reaction HCOOH* → HCO* + OH* on Ir(111) precovered with 1.9 hfac per nm², 1.61 nm² cell, hfac: hexafluoroacetylacetonate; harmonic transition-state theory on optB88-vdW//rev-vdW-DF2 (remark: the same calculation in rev-vdW-DF2 missed its lab check on clean surfaces' barriers; the layer rearranges into a higher form than its reference, and a lower one may exist); log₁₀(k_−1/s⁻¹), reverse step, per site with θ = 1 for each reacting adsorbate, T = 300 °C: 9.3
the aqueous cleavage of the Si-O bond of Si(CH3)2-O in the ring Si(CH3)2O(SiH2O) (a cluster model of a low-k organosilicate) by water, 3 further explicit waters, in pure water, associative path; ωB97M-V/C-PCM//B3LYP-D4 (remark: this method missed its lab check); ΔG‡ at 25 °C (maximum rise in G from the reactants or any prior minimum): 64.5 kJ/mol; decadic logarithm of the Eyring–Polanyi rate per bond in s⁻¹ at 25 °C in neat water: 1.5
3C-SiC (space group F-43m), B on Si's site next to a vacancy of Si, 3C polytype, charge -1, spin 1, about Cs symmetry, nucleus: B with 4 C at 1.66 to 1.79 Å, part of the defect, 4.96 Å from the atom with the most spin; r2SCAN on HSE06 geometries (remark: the ground state is unsure; may be spin-contaminated; the sign means little, as η is near 1); ¹¹B quadrupolar coupling constant C_Q: -0.60 MHz
freestanding (111)-oriented ZrO2 thin film 6 cation layers thick, cut from the ferroelectric orthorhombic Pca2_1 phase, polarized along c, with OH⁻ and H⁺ bound to the positive and negative surfaces respectively, each at a coverage of 1 per 46 Å²; one-shot HSE06 on r2SCAN+rVV10 orbitals and geometries (remark: not checked against measurements); surface energy σ (mean of both faces, relative to the crystal and free H2O at 0 K): 0.92 J m-2; relative energy ΔE taking the bulk m-phase (P21/c) and isolated H2O at 0 K as zero: 280.3 meV per cation; parent-crystal ΔE vs. bulk monoclinic (P21/c): 62.4 meV per cation; E_ads per charge pair put on the faces of the bare film by taking up H2O (negative if favourable): -2.027 eV
gas-phase dissociative ionization e⁻ + ScCl2(NHtBu) → ScCl(NHtBu)⁺ + Cl + 2 e⁻; r2SCAN-D4//ωB97X-D3(BJ) (remark: not checked against measurements); thermochemical onset at 0 K: 11.07 eV
reactant complex (RC) of the protolysis Ru(CH3O)F4(g) + CH3OH(g) → Ru(CH3O)2F3(g) + HF(g), multiplicity = 4; ωB97X-D3(BJ); Ru-F internuclear distance for the bond broken in going from reactants to products: 1.86 Å; Mayer bond order for the ruthenium–fluorine bond that undergoes cleavage in the reaction: 0.80; H-O internuclear distance for the bond broken in going from reactants to products: 0.97 Å; Mayer bond order for the hydrogen–oxygen bond that undergoes cleavage in the reaction: 0.93; Ru–O distance (bond formed in the reaction): 2.13 Å; MBO of the Ru–O bond that forms in the reaction: 0.39
Ru(0001)-p(2×2)-O (θ = 1/4, hcp sites), Si atom (in C4H11NSi; bonded to H and N, and to O and Ru of the surface) of reacted SiH3(NEt2) (split into C4H11NSi (on O and Ru) and 2 × H (on Ru)), adsorbed at an areal density of 0.99/nm²; RPBE ΔSCF on r2SCAN+rVV10 geometries (remark: its lab check passed, but had no case like this; other products may be lower); Si 2p3/2 binding energy (referenced to the Fermi level, calibrated to one measured line): 100.18 eV
OH-terminated amorphous InGaZnO4 (6.9 OH nm⁻²), band of the antisymmetric Si-O stretch of O bonded to Ga and Si (one mode per cell) at the reacting site after the step O-H* + O-Si(SiCl3)Cl2* → (O)2Si(SiCl3)Cl* + HCl (earlier: Si2Cl6 binds at O-H and loses Cl as HCl; SiCl3 = trichlorosilyl), 1.2 nm² surface cell; rev-vdW-DF2 (remark: one small patch, and a learned potential made the glass; the product may have lower forms); average length of the bonds undergoing the stretching vibration: 1.622 Å
monoclinic HfO2 (space group P21/c), Ca on Hf's site next to Si on Hf's site, charge -2; r²SCAN; Bader charge of one O atom 1.3 Å from the defect center: -1.49 e; Bader charge of one O atom 1.4 Å from the defect center: -1.49 e; Bader charge of one O atom 2.4 Å from the defect center: -1.49 e; Bader charge of one O atom 2.6 Å from the defect center: -1.34 e; Bader charge of one O atom 2.7 Å from the defect center: -1.29 e; net Bader charge of one oxygen atom located 3.0 Å from the center of the defect, for the lower-valued of 2 kinds of site there: -1.51 e
Re (space group P63/mmc), free-standing 0.89 nm thick (0001) film, 4 atomic layers, 300 K, current along [11-20]; PBEsol on rescaled r2SCAN geometries (remark: not checked against measurements); Sharvin conductance per unit width: 13.0 G₀/nm; ballistic conductance per unit area: 1.13 ×10¹⁵ S/m²; ballistic conductance per unit area relative to bulk: 0.981; conductivity relative to bulk at the same constant relaxation time: 1.23
aqueous-phase hydrolysis of the Si-O linkage by H3O⁺ in the Si(CH3)(OH)2-OSiH3 cluster representing a low-κ organosilicate dielectric, microsolvated by 4 extra waters, 1 mol/L etchant, associative route; ωB97M-V/SMD//B3LYP-D4 (remark: this method missed its lab check; probably too high, as the hydronium must stay beside the bond); ΔG‡ at 25 °C (maximum rise in G from the reactants or any prior minimum): 83.1 kJ/mol; common logarithm of the transition-state theory (TST) rate per bond per second in 1 molar etchant at 25 °C: -1.8; log10 of the bimolecular Eyring rate constant per bond (L mol⁻¹ s⁻¹, 25 °C, dilute limit): -1.8
diffusion of the pair of substitutional Cu and a vacancy on Al sites in bulk Al3Sc; r²SCAN (remark: this method missed its lab check); migration barrier E_m: 1.15 eV